DFT results

[Boltzmann transport at a constant relaxation time (r2SCAN's bands fitted to HSE06's, with spin-orbit coupling)] Ca2CsH6Rb (Fm-3m, no. 225), temperature: 600, bands: hse06, doping: 21: CRTA Seebeck coefficient α at an n-type doping level of 10²¹ cm⁻³ and 600 K = -63 μV/K, electron transport effective mass at 600 K and a carrier density of 10²¹ cm⁻³ = 0.59 mₑ, n-type Fermi surface complexity factor N_v*K* (10²¹ cm⁻³, 600 K) = 2.5, n-type PF_max (600 K, τ = 10 fs) = 23.3 μW/(cm K²), doping-optimised n-type power factor along the most favourable axis at 600 K for a 10 fs scattering time = 23.3 μW/(cm K²), best-to-worst-axis S²σ ratio at 600 K, at the electron concentration that maximises the best-axis S²σ = 1.0
[Boltzmann transport at a constant relaxation time (r2SCAN's bands fitted to HSE06's, without spin-orbit coupling)] Sr3PbTe4 (R-3m), temperature: 600, bands: hse06, doping: 21: CRTA Seebeck coefficient α at an n-type doping level of 10²¹ cm⁻³ and 600 K = -58 μV/K, electron transport effective mass at 600 K and a carrier density of 10²¹ cm⁻³ = 0.68 mₑ, n-type Fermi surface complexity factor N_v*K* (10²¹ cm⁻³, 600 K) = 1.7, n-type PF_max (600 K, τ = 10 fs) = 19.3 μW/(cm K²), doping-optimised n-type power factor along the most favourable axis at 600 K for a 10 fs scattering time = 25.8 μW/(cm K²), best-to-worst-axis S²σ ratio at 600 K, at the electron concentration that maximises the best-axis S²σ = 4.1
[Boltzmann transport at a constant relaxation time (r2SCAN's bands fitted to HSE06's, with spin-orbit coupling)] PRhTe (Pbca, no. 61), temperature: 600, bands: hse06, doping: 21: CRTA Seebeck coefficient α at an n-type doping level of 10²¹ cm⁻³ and 600 K = -110 μV/K, electron transport effective mass at 600 K and a carrier density of 10²¹ cm⁻³ = 0.99 mₑ, n-type Fermi surface complexity factor N_v*K* (10²¹ cm⁻³, 600 K) = 2.9, n-type PF_max (600 K, τ = 10 fs) = 34.8 μW/(cm K²), doping-optimised n-type power factor along the most favourable axis at 600 K for a 10 fs scattering time = 44.7 μW/(cm K²), best-to-worst-axis S²σ ratio at 600 K, at the electron concentration that maximises the best-axis S²σ = 1.7
[Boltzmann transport at a constant relaxation time (r2SCAN's bands fitted to HSE06's, with spin-orbit coupling)] diarsenic trisulfide (P63, no. 173), temperature: 600, bands: hse06, doping: 21: CRTA Seebeck coefficient α at an n-type doping level of 10²¹ cm⁻³ and 600 K = -167 μV/K, electron transport effective mass at 600 K and a carrier density of 10²¹ cm⁻³ = 1.13 mₑ, n-type Fermi surface complexity factor N_v*K* (10²¹ cm⁻³, 600 K) = 5.6, n-type PF_max (600 K, τ = 10 fs) = 69.0 μW/(cm K²), doping-optimised n-type power factor along the most favourable axis at 600 K for a 10 fs scattering time = 102.1 μW/(cm K²), best-to-worst-axis S²σ ratio at 600 K, at the electron concentration that maximises the best-axis S²σ = 1.9
[Boltzmann transport at a constant relaxation time (r2SCAN's bands fitted to HSE06's, with spin-orbit coupling)] Cs2AuCl (Fm-3m), temperature: 600, bands: hse06, doping: 21: CRTA Seebeck coefficient α at an n-type doping level of 10²¹ cm⁻³ and 600 K = -86 μV/K, electron transport effective mass at 600 K and a carrier density of 10²¹ cm⁻³ = 0.58 mₑ, n-type Fermi surface complexity factor N_v*K* (10²¹ cm⁻³, 600 K) = 4.1, n-type PF_max (600 K, τ = 10 fs) = 42.7 μW/(cm K²), doping-optimised n-type power factor along the most favourable axis at 600 K for a 10 fs scattering time = 42.7 μW/(cm K²), best-to-worst-axis S²σ ratio at 600 K, at the electron concentration that maximises the best-axis S²σ = 1.0
[Boltzmann transport at a constant relaxation time (r2SCAN's bands fitted to HSE06's, with spin-orbit coupling)] Ba3SnTe4 (Pmm2, no. 25), temperature: 600, bands: hse06, doping: 21: CRTA Seebeck coefficient α at an n-type doping level of 10²¹ cm⁻³ and 600 K = -102 μV/K, electron transport effective mass at 600 K and a carrier density of 10²¹ cm⁻³ = 0.52 mₑ, n-type Fermi surface complexity factor N_v*K* (10²¹ cm⁻³, 600 K) = 6.7, n-type PF_max (600 K, τ = 10 fs) = 59.6 μW/(cm K²), doping-optimised n-type power factor along the most favourable axis at 600 K for a 10 fs scattering time = 127.8 μW/(cm K²), best-to-worst-axis S²σ ratio at 600 K, at the electron concentration that maximises the best-axis S²σ = 8.0
[Boltzmann transport at a constant relaxation time (r2SCAN's bands fitted to HSE06's, with spin-orbit coupling)] CoGeTe (Pbca, no. 61), temperature: 600, bands: hse06, doping: 21: CRTA Seebeck coefficient α at an n-type doping level of 10²¹ cm⁻³ and 600 K = -107 μV/K, electron transport effective mass at 600 K and a carrier density of 10²¹ cm⁻³ = 1.11 mₑ, n-type Fermi surface complexity factor N_v*K* (10²¹ cm⁻³, 600 K) = 2.3, n-type PF_max (600 K, τ = 10 fs) = 29.0 μW/(cm K²), doping-optimised n-type power factor along the most favourable axis at 600 K for a 10 fs scattering time = 64.1 μW/(cm K²), best-to-worst-axis S²σ ratio at 600 K, at the electron concentration that maximises the best-axis S²σ = 2.6
[Boltzmann transport at a constant relaxation time (r2SCAN's bands fitted to HSE06's, with spin-orbit coupling)] titania (R-3, no. 148), temperature: 600, bands: hse06, doping: 21: CRTA Seebeck coefficient α at an n-type doping level of 10²¹ cm⁻³ and 600 K = -119 μV/K, electron transport effective mass at 600 K and a carrier density of 10²¹ cm⁻³ = 2.97 mₑ, n-type Fermi surface complexity factor N_v*K* (10²¹ cm⁻³, 600 K) = 0.6, n-type PF_max (600 K, τ = 10 fs) = 15.0 μW/(cm K²), doping-optimised n-type power factor along the most favourable axis at 600 K for a 10 fs scattering time = 26.3 μW/(cm K²), best-to-worst-axis S²σ ratio at 600 K, at the electron concentration that maximises the best-axis S²σ = 2.8